DFT results

Calculations on the (0001) surface of alpha-Al2O3 (R-3c) (4.3 Å film) with rigid-ion Morse (force field) yield a surface energy per unit area of 2.81 J m⁻². Experimentally, Al2O3 (R-3c) has a mean surface energy of 1 J/m² (from equilibrium with liquid nickel, sessile drop).